1. O_i in a-Ga-Zn-O (Ga:Zn = 1:5), at a site where it rests at charge 0 as a peroxide ion, with O bonded to Ga at 1.93 Å, Zn at 2.03 Å, Zn at 2.18 Å, and O bonded to Zn at 2.07 Å, Ga at 2.25 Å: DD-PBE0 (remark: a learned potential made the glass; not checked against measurements, and a related check on crystals missed; a single hole may be bound too weakly; one site in one model; includes a lasting rearrangement of the glass) transition level ε(-/2-) measured down from the CBM 2.00 eV, transition level ε(-/2-) measured from the VBM 1.59 eV
2. O_i defect in amorphous In-Ga-Zn oxide, cation ratio In:Ga:Zn = 4:2:3, at a site where it rests at charge 0 as a peroxide ion, with O bonded to In at 2.12 Å, In at 2.20 Å, In at 2.55 Å, and O bonded to Zn at 1.94 Å, In at 2.18 Å, Ga at 2.23 Å: HSE06 (relaxed in HSE06) (remark: a learned potential made the glass; not checked against measurements, and a related check on crystals missed; one site in one model; includes a lasting rearrangement of the glass) transition level ε(0/-) measured down from the CBM 0.54 eV
3. Si on B's site beside an adatom of H in free-standing monolayer h-BN: r2SCAN+rVV10+SOC (remark: the conduction band edge is a weakly bound state; such values missed their lab check) transition level ε(+/0) measured down from the CBM 6.89 eV
4. self-trapped holes (a peroxide at charge +2) in amorphous Ga-Zn oxide (Ga:Zn = 5:1), arithmetic mean over sites at the VB maximum: DD-PBE0 (remark: a learned potential made the glass; not checked against measurements, and a related check on crystals missed) transition level ε(2+/0) measured down from the CBM 3.12 eV, transition level ε(2+/0) measured from the VBM 1.62 eV
5. N_O defect in a-Ga-Zn-O (Ga/Zn = 1/2), 3 sites averaged, 4 Zn about the substituted O: HSE06 (remark: a learned potential made the glass; not checked against measurements, and a related check on crystals missed; the RPA puts such levels lower in energy) transition level ε(+/-) measured down from the CBM 1.29 eV
6. O-site Cl dopant in amorphous InGaZnO (In/Ga/Zn = 1/1/2), site: O, original neighbors: Zn 1.94 Å, Zn 2.00 Å, In 2.12 Å, Ga 2.14 Å: HISS (remark: a learned potential made the glass; not checked against measurements; one site in one model; one of its charges may have a lower form; includes a lasting rearrangement of the glass) transition level ε(+/-) measured down from the CBM -0.56 eV
7. O_i in a-In-Ga-O (In:Ga = 1:5), site where the 0 charge state forms a peroxide anion, each O coordinated to two Ga, at 1.97 and 2.01 Å for one O and 1.92 and 2.02 Å for the other: HSE06 (remark: a learned potential made the glass; not checked against measurements, and a related check on crystals missed; a single hole may be bound too weakly; one site in one model; includes a lasting rearrangement of the glass; a lower form of another sort isn't counted) transition level ε(-/2-) measured down from the CBM 2.34 eV, transition level ε(-/2-) measured from the VBM 0.69 eV
8. O-site F dopant in a-InGaZnO4 (3 K/ps quench), O site, first coordination shell in the undefected structure: 3 Ga at 1.89, 1.89, 1.92 Å: r²SCAN (remark: a learned potential made the glass; not checked against measurements; one site in one model; one of its charges may have a lower form; in a larger cell the conduction band may take its electrons; includes a lasting rearrangement of the glass) transition level ε(+/-) measured down from the CBM -1.01 eV
9. oxygen vacancy in amorphous mixed In–Zn oxide, metal ratio In:Zn = 1:3, sample average: HSE06 (remark: a learned potential made the glass; not checked against measurements; the RPA puts such levels lower in energy; some of its traps are shallow in r2SCAN, and may ionise in a larger cell) Ec − E(+2/0), lowest-energy site for each charge state -0.39 eV
10. H_i in a-In-Sn-O (In:Sn = 5:1), sample average: HSE06 (remark: a learned potential made the glass; not checked against measurements; the RPA puts such levels lower in energy) +1/-1 charge-state transition level measured downward from the CBM (each charge at its preferred site, non-hydride configurations excluded at -1) -1.47 eV
11. H_i in a-In-Mg-O (In:Mg = 5:1), 145-atom cell, configuration 1: HISS (remark: a learned potential made the glass; not checked against measurements) +1/-1 charge-state transition level measured downward from the CBM (each charge at its preferred site, non-hydride configurations excluded at -1) -0.86 eV, Ec − E(+1/-1), lowest-energy site for each charge state -0.75 eV
12. H_i in a-In-Sn-O (In:Sn = 9:1), 153-atom cell, configuration 2: HISS (remark: a learned potential made the glass; not checked against measurements) +1/-1 charge-state transition level measured downward from the CBM (each charge at its preferred site, non-hydride configurations excluded at -1) -0.91 eV, Ec − E(+1/-1), lowest-energy site for each charge state -0.82 eV
13. H_i in a-In-Al-O (In:Al = 2:1), mean across sites: HISS (remark: a learned potential made the glass; not checked against measurements) energy below the CB edge at which the +1 and -1 charge states have equal formation energies (only the hydride counted for -1) -0.44 eV
14. H_i in a-In-Si-O (In:Si = 14:1), 152-atom cell, configuration 2: HSE06 (remark: a learned potential made the glass; not checked against measurements; the RPA puts such levels lower in energy) +1/-1 charge-state transition level measured downward from the CBM (each charge at its preferred site, non-hydride configurations excluded at -1) -1.34 eV, Ec − E(+1/-1), lowest-energy site for each charge state -0.83 eV